Computed values

crystal; space group; case; theory; remark; lowest principal value of the saddle's elastic dipole less the ground state's orientation average (positive if it expands the crystal) [eV]; middle principal value of the saddle's elastic dipole less the ground state's orientation average (positive if it expands the crystal) [eV]; highest principal value of the saddle's elastic dipole less the ground state's orientation average (positive if it expands the crystal) [eV]
o-hafnium oxide; Pca21; S hopping between interstitial positions, path: the lowest for long-range travel along one line, charge -2; DFT-PBEsol; "a rival form or path lies close; not checked against measurements"; -9.8; 0.3; 7.3